Compound  Symmetry  Method  Remark  Result
Pnma MoO3(100) on P-6m2 GaSe(0001)  -  r2SCAN+rVV10  -  work of separation 0.180 J/m2; minimum distance across the interface d_min 3.11 angstrom; potential step due to the interface dipole 1.32 eV
SiGe(110) with an Al(110) overlayer  -  r2SCAN+rVV10  -  minimum distance across the interface d_min 2.50 angstrom; potential step due to the interface dipole -0.957 eV
NaF(100) on a ZnAl2S4(100) substrate  -  r2SCAN+rVV10 with HSE06 band edges  -  valence band offset of NaF with respect to ZnAl2S4 -2.77 eV; conduction band offset of NaF with respect to ZnAl2S4 2.66 eV
RbLaSe2(10-14) with a Xe(110) overlayer, coincidence cell 2  -  r2SCAN+rVV10  -  work of separation 0.129 J/m2; minimum distance across the interface d_min 3.65 angstrom; potential step due to the interface dipole -0.204 eV
TaB2(0001)/CdCl2(0001), coincidence cell 2  -  r2SCAN+rVV10 with HSE06 band edges  this method failed a lab check: a barrier's change between two metals on one substrate  electron injection barrier 2.55 eV; hole injection barrier 2.32 eV
WC (tungsten monocarbide)  I4_1md  r²SCAN  -  net spin moment 0.00 μB per atom
PbHfO4  Pnc2  r²SCAN  -  formation energy per atom -2.35 eV atom⁻¹
SbI3(01-12) with a Si2N2O(110) overlayer  -  r2SCAN+rVV10  -  work of separation 0.642 J/m2; minimum distance across the interface d_min 2.05 angstrom; potential step due to the interface dipole 0.617 eV